{"compound": "H-containing amorphous SiBCN (8 at.% H, simulated as Si28B24N54C8H10)", "system": "reaction Si-C + NH3 → Si-NH2 + H-C of one molecule with one Si-C bond, at one 1.77 Å bond picked for a low transition state and for a low product, with the attacked Si bonded to 2 N and 1 C, and the leaving C to 1 B and 2 Si at angles of 110° and 117° to the bond", "method": "rev-vdW-DF2 on r2SCAN+rVV10 geometries", "remark": "not checked against measurements; the glass is a bond-switching model; this glass's gap and easiest reactions may be those of defects", "relative energy ΔE of the reactant complex (free gas + empty glass = 0) [eV]": -1.70}
{"compound": "amorphous phase of InGaZnO4 (3 K/ps quench)", "system": "Ga atom (neighbours O at 1.80, 1.81 and 1.88 Å; nearest metal In at 2.93 Å; 1.71 Å from the defect) with the most spin in its sphere at an O vacancy (charge +1; the missing O was bonded to 2 In and 1 Ga; nearest metals Ga at 1.7 Å, In at 1.9 Å, In at 2.4 Å, Zn at 3.2 Å and Zn at 3.3 Å)", "method": "LAK on r2SCAN geometries", "remark": "a learned potential made the glass; this form is never the stable one in HSE06", "s-orbital spin population in the atom's PAW sphere [electrons]": 0.062, "p component of the local spin magnetization in the PAW sphere [electrons]": 0.098, "d component of the site-projected spin magnetisation (PAW sphere) [electrons]": 0.013}
{"compound": "a free-standing (100) film of 8 cation layers cut from tetragonal (P42/nmc) Hf0.5Zr0.5O2", "system": "indexed on a 3.6 × 3.6 × 5.2 Å cell, Hf and Zr in alternate planes, with 1 H2O taken up on each face per 37 Å² cell", "method": "one-shot HSE06 on r2SCAN+rVV10 orbitals and geometries", "remark": "the same calculation in r2SCAN+rVV10 missed its lab check; it may have no barrier to the lower form; rough, as the bare film leaves this phase; only metastable", "average adsorption energy E_ads per H2O molecule, referenced to the clean slab (negative if favourable) [eV]": -1.286}
{"compound": "scission of Ir(CH2CHCH2)(CO)3* into Ir(CH2CCH2)(CO)3* and H* on the (011) face of IrSi terminated by Si (axes b < a < c)", "method": "rev-vdW-DF2", "length of the breaking C-H bond in the transition state [Å]": 1.75, "transition-state imaginary-mode wavenumber with immobile slab atoms, sign dropped [cm⁻¹]": 628, "q_Bader(ads) at the TS [e]": -1.42, "ΔZPE‡ (forward) [eV]": -0.21}
{"compound": "trivalent carbon defect bonded to three silicon atoms near the interface of SiO2 on the polar faces of 4H-SiC", "system": "0.8 Å into the 4H-SiC from interface 2, the C face, (000-1), of 4H-SiC against SiO2, total charge 0, reaction: C• + HF → C-F + H", "method": "r2SCAN + transition-state theory with a kT/h prefactor", "remark": "one path at one site in one model; not checked against measurements", "log₁₀ of the forward reaction rate (s⁻¹) including zero-point energy at 125 °C": -24.3, "log₁₀ of the forward reaction rate (s⁻¹) including zero-point energy at 400 °C": -8.9, "log10(k_reverse [s⁻¹]) at 125 °C, incl. ZPE": 5.1, "log10(k_reverse [s⁻¹]) at 400 °C, incl. ZPE": 8.5}
{"compound": "Si0.5Ge0.5(100)-2×1 with one H per dimer atom, post-replacement of 4.9 H/nm² with Cl", "system": "1.23 nm² cell", "method": "r2SCAN+rVV10", "remark": "one random arrangement of the alloy; this method missed its lab check on level shifts", "vacuum-level shift ΔE_vac from the unmodified surface, with the slab-interior potential as reference [eV]": 1.04}
{"compound": "a-As2Se3", "system": "reaction As-Se + H2O → As-OH + H-Se of one molecule with one As-Se bond, at one 2.52 Å bond picked for a low transition state, with the attacked As bonded to 3 Se, and the leaving Se to 2 As at an angle of 87° to the bond", "method": "r2SCAN+rVV10", "remark": "not checked against measurements; a learned potential made the glass; includes a lasting rearrangement of the glass", "relative energy ΔE of the reactant complex (free gas + empty glass = 0) [eV]": -0.17}
{"compound": "the gas-phase dissociative electron attachment e⁻ + SiEtF2 → SiF2 + C2H5⁻", "method": "CCSD(T)//ωB97X-D3(BJ)", "remark": "not checked against measurements", "thermochemical reaction threshold ΔE(0 K) [eV]": 1.82}
{"compound": "unpassivated a-Al2O3 slab without adsorbates", "system": "reaction HfCl4 → HfCl3* + Cl*, 1.11 nm² cell", "method": "optB88-vdW//r2SCAN+rVV10", "remark": "r2SCAN+rVV10 missed its lab check on barriers; one patch of a glass that a learned potential made", "activation barrier from the adsorbed state [eV]": 0.45, "energy of the transition state with respect to the separated reactants [eV]": -2.43}
{"compound": "Si–O bond cleavage in SiF3-OSi(OH)F2 (a cluster model of SiO2) by F⁻ in aqueous solution", "system": "3 further explicit waters, etchant at 1 mol/L, associative path", "method": "LC-ωPBE-D3(BJ)/SMD//B3LYP-D4", "remark": "this method missed its lab check; the change with temperature is unreliable", "per-bond log10 TST rate (rate in s⁻¹) for 1 M etchant at T = 80 °C": 6.1}
{"compound": "a-InGaZnO (In:Ga:Zn = 2:2:1)", "system": "O atom (bonded to 2 In, 1 Ga and 1 Zn at 2.03 to 2.13 Å), defect-free, quenched sample 6", "method": "LAK on r2SCAN geometries", "remark": "such values missed their lab check; a learned potential made the glass; the sign means little, as η is near 1", "C_Q(¹⁷O) [MHz]": -2.35}
{"compound": "a-Si3N4 (F: 4.3 nm⁻², NH: 4.3 nm⁻²)", "system": "(cyclopentadienyl)tris(dimethylamido)hafnium adsorbed, 1.16 nm² cell", "method": "r2SCAN+rVV10", "remark": "one patch of a glass that a learned potential made; the adsorbed molecule has a nearly broken bond; the slab has a lower form", "nearest-neighbor distance from the molecule's N to surface Si [Å]": 1.93, "nearest-neighbor distance from the molecule's Hf to surface N [Å]": 2.32, "relative lengthening of the molecule's most elongated Hf-N bond upon adsorption [%]": 20, "net QTAIM (Bader) charge of the adsorbed species [e]": 0.01}